Computed values

ordered Ba0.5Sr0.5Hf0.5Ti0.5O3 (P42/mmc)
functional: MACE-MPA-0 (machine-learned potential)
polycrystalline shear modulus in the Voigt-Reuss-Hill approximation: 101.4 GPa
E_Hill: 252.7 GPa
stiffness matrix element C11: 302.2 GPa
stiffness matrix element C12: 100.5 GPa
stiffness matrix element C13: 94.95 GPa
stiffness matrix element C33: 307.0 GPa

In2Ga2AsSb3 (Pmm2)
functional: PET-OMat-S (machine-learned potential)
polycrystalline shear modulus in the Voigt-Reuss-Hill approximation: 22.60 GPa
E_Hill: 57.43 GPa
polycrystalline Poisson's ratio ν (Hill average): 0.271
Vickers hardness predicted by an empirical model: 3.413 GPa
longitudinal sound velocity vl (polycrystalline): 3.671 km s⁻¹
transverse acoustic velocity vT in polycrystalline form: 2.059 km s⁻¹

HfTi2NbSi8 (Amm2)
functional: SevenNet-l3i5 (machine-learned potential)
polycrystalline shear modulus in the Voigt-Reuss-Hill approximation: 70.33 GPa
E_Hill: 182.3 GPa

GaHfN2F (P-6m2)
functional: PET-MAD-S 1.6 (machine-learned potential)
polycrystalline shear modulus in the Voigt-Reuss-Hill approximation: 39.94 GPa
E_Hill: 111.8 GPa
stiffness matrix element C11: 247.3 GPa
stiffness matrix element C12: 181.8 GPa
stiffness matrix element C13: 69.78 GPa
stiffness matrix element C33: 580.9 GPa